Computed values

Calculations on MgV2S6 (space group C2/m, #12) (-3% equibiaxial strain in (001)) with HSE06 yield a theoretical minimum direct energy gap of 1.581 eV.
Calculations on CuAlSnTe4 (space group I-4, #82) with GW (G₀W₀@HSE06) yield a theoretical minimum direct energy gap of 1.497 eV.